dissociation of adsorbed OOH into adsorbed O$_2$ and H on Rh(111) by harmonic transition-state theory on RPBE//rev-vdW-DF2 (remark: the barrier may be far too high, as the path may not begin at the reactant's lowest pose; only an estimate, as no saddle converged) → log10 of the reverse reaction rate per site in s⁻¹ at unit coverages and 300 °C 6.2
the aqueous cleavage of the Si-N bond of Si(NH2)3-NHSiF3 (a cluster model of silicon nitride) by HF2⁻, 3 further explicit waters, etchant at 1 mol/L, associative path by ωB97M-V/SMD//B3LYP-D4 (remark: this method missed its lab check) → electronic energy of the reactant complex relative to the isolated reactants -46.6 kJ mol⁻¹, ΔE$_{elec}$ of TS1 (Si-F formation) vs. separated reactants -30.4 kJ mol⁻¹, electronic energy of INT1 (adduct) relative to the isolated reactants -117.4 kJ mol⁻¹, electronic energy of TS2 (2 H transfers) relative to the separated reactants -18.4 kJ mol⁻¹, ΔE$_{el}$(separated reactants → adduct IM2) -30.0 kJ mol⁻¹, electronic energy at the third saddle point (breaking Si···N bond, transfer of H) with the separated reactants taken as zero -19.1 kJ mol⁻¹
hexagonal gallium mononitride, pair made of a Li dopant on a Ga site and a Si dopant on a Ga site, charge -1, Cs symmetry, local vibrational mode: the 2nd highest of 5 found about its light atoms, mainly a stretch of N-Si by DFT-r2SCAN (remark: further local modes may be missing; may lie within the host's longitudinal optical band) → ²⁸Si→³⁰Si isotope shift of the harmonic frequency for the defect's Si atom -3.0 cm⁻¹, harmonic ¹⁴N → ¹⁵N isotope shift for an N atom 1.79 Å from the defect Si atom -10.1 cm⁻¹
F-covered amorphous HfO$_2$ (6.7 F atoms/nm²), reaction Hf* + 4 F* + SiBr4(g) → Hf vacancy + HfF3Br(g) + SiFBr3(g) at a top Hf atom (originally bonded to 5 F and 1 O), 1.19 nm² cell by rev-vdW-DF2//r2SCAN+rVV10 (remark: r2SCAN+rVV10 missed its lab check on which materials etch; one patch of a glass that a learned potential made; the surface is metastable, as it has a lower form) → total reaction energy per atom removed 3.14 eV
amorphous SiO2 with 4.1 OH per nm², C atom (in a molecule with no bond to the surface; bonded to 3 H and C; 3.2 Å above the adsorbate-free surface's top heavy atom; one of 2 alike) of intact adsorbed GaEt3, coverage 0.69 per nm² by HSE06 ΔSCF on r2SCAN+rVV10 geometries (remark: not checked against measurements; one small patch, and a learned potential made the glass; the surface is metastable, as it has a lower form) → ΔBE(C 1s) vs. C bonded to 3 H and C in GaEt3(g) -1.04 eV
Mn_Ti defect at a head-to-tail 90° (101) domain wall in tetragonal PbTiO$_3$, charge 0, defect at (0.5, 0.5, 0.5) of the non-polar parent's cell, one defect per 89 Å² of wall by r2SCAN+rVV10 (remark: not checked against measurements; a lower bound) → highest overall energy barrier for domain-wall motion past the defect in the easier direction 0.115 eV, overall energy barrier for the domain wall to pass the defect, harder direction 0.144 eV, domain-wall propagation barrier in the absence of the defect, at equal wall area 0.043 eV
hexagonal LaZnGa (P6$_3$/mmc), r2SCAN structure by LAK → average carrier speed at the Fermi level 5.17 ×10⁵ m/s
single W adatom on the Ru(0001) surface by r2SCAN+rVV10 (remark: this method missed its lab check on barriers) → lowest hopping diffusion barrier 0.652 eV
hexagonal PbNbS$_2$ (P6$_3$/mmc), r2SCAN structure by r2SCAN + Boltzmann transport with a constant relaxation time (remark: this method missed its lab check on Hall coefficients for a constant mean free path; so anisotropic that a polycrystal's value can lie far from the mean) → ordinary R$_H$ (B ∥ a, B → 0, 295 K) 2.71 ×10⁻¹⁰ m³/C, ordinary Hall resistivity per unit field ρ$_H$/B at 295 K for weak B along c (negative for electron-like conduction) 1.46 ×10⁻¹⁰ m³/C, ordinary ⟨R$_H$⟩ (295 K, B → 0, orientation average) 2.30 ×10⁻¹⁰ m³/C
a-InGaZnO$_4$ at a low density of 5.24 g/cm³, O atom (neighbours Zn at 1.92 Å (which has 3 O), Zn at 2.07 Å (5 O), In at 2.15 Å (5 O), In at 2.18 Å (4 O); 2.98 Å from the defect) at interstitial H (charge -1; as H on metal; nearest metals In at 1.7 Å, Ga at 3.1 Å, Ga at 3.5 Å, Zn at 3.7 Å and Ga at 3.7 Å) by r2SCAN ΔSCF (remark: not checked against measurements; a learned potential made the glass; usually not the lowest form at this charge; without the cell's charged background, about 0.2 eV higher per unit of positive charge) → O 1s core-level binding energy shift relative to the O average in the defect-free film 0.24 eV
adlayer of TaCp on Al-terminated Al3Ta(110), 1.86 nm² cell by r2SCAN+rVV10//rev-vdW-DF2 (remark: not checked against measurements; at best metastable in rev-vdW-DF2; a forced packing, past saturation; may be too high, as it was run without spin) → average formation energy per adsorbate at a coverage of 4.8 nm⁻², relative to bulk Ta and gas-phase CH$_4$ and H$_2$ 6.47 eV
hexagonal TaSi$_2$ (tantalum disilicide) (P6$_2$22), Co dopant on a Si site by DFT-PBEsol (remark: it's magnetic in only some functionals) → μ_Co of the defect atom (local, > 0 if aligned with the cell moment) 0.00 μ_B
amorphous GeSe2, reaction Se-Se + HF → Se-F + H-Se of one molecule with one Se-Se bond, at one 2.41 Å bond picked for a low transition state and for a low product, with the attacked Se bonded to 1 Ge and 1 Se, and the leaving Se to 1 Ge and 1 Se at an angle of 86° to the bond by PBE0-D3(BJ) on r2SCAN+rVV10 geometries (remark: the same calculation in r2SCAN+rVV10 missed its lab check on reaction energies; a learned potential made the glass) → E(product) − E(empty glass) − E(free molecule) 0.93 eV
dissociative electron attachment to gas-phase ClO$_2$F yielding ClO$_2$⁻ + F by r2SCAN-D4//ωB97X-D3(BJ) (remark: not checked against measurements) → thermochemical threshold E$_{th}$(0 K) 0.39 eV
oxygen vacancy (V_O) close to the interface between amorphous SiO$_2$ and amorphous InGaZnO$_4$ (model 2), 4.4 Å into the amorphous SiO2 from interface 2, at a site bonded to 2 Si by HISS (remark: one site in one model; the same calculation in HSE06 missed its lab check) → Fermi level above the amorphous InGaZnO$_4$ VBM at which charge states +2 and 0 have equal formation energy 2.11 eV
dissociation of adsorbed CH$_3$CH into adsorbed CH$_2$CH and H on Mo(111) by RPBE//rev-vdW-DF2 (remark: not checked against measurements) → reaction energy E$_{rxn}$, non-interacting separate adsorbates -0.29 eV